Computed values

clean Ru(0001) vs. methylated amorphous SiO2 as a proxy for SiOCH, with Si-CH3 and OH densities of 2.8 and 1.4 nm⁻², initial uptake of bis(ethylcyclopentadienyl)ruthenium after the inhibitor butanoic acid (100 Pa; a layer with a one-molecule gap in each cell wherever it stays, which leaves SiOCH with none), precursor pressure at the surface 10 Pa; transition-state theory on optB88-vdW//r2SCAN+rVV10 (no better than guessing on published processes) (remark: r2SCAN+rVV10 missed its lab check on sticking probabilities; first steps on ideal surfaces, not a film's selectivity; one patch of a glass that a learned potential made; the limits are for a further step that takes 1 s or no time; the slab may have a lower form; this approach missed its lab check on selectivity; uptake on Ru(0001) is rough; uptake on SiOCH may be too high); lower bound on the orders of magnitude by which uptake is faster on Ru(0001) than on SiOCH at 150 °C -9.3; upper limit of the common logarithm of the uptake rate on Ru(0001) divided by that on SiOCH, 150 °C -5.6